Calculated properties

[MACE-MPA-0 (machine-learned potential)] delafossite CuScO2 (R-3m): formation energy from the elements = -2.51 eV atom⁻¹